HSE06 with spin-orbit coupling run on Pt2Ge3 (P-4c2) finished: smallest energy separation ΔE between EF and a Weyl or Dirac crossing with the HSE06 hybrid functional = 0.08 eV, minimum HSE06 gap on a sphere enclosing the nearest Weyl or Dirac point = 0.019 eV, log₁₀ of the HSE06 free-electron density n (cm⁻³) at 300 K = 21.31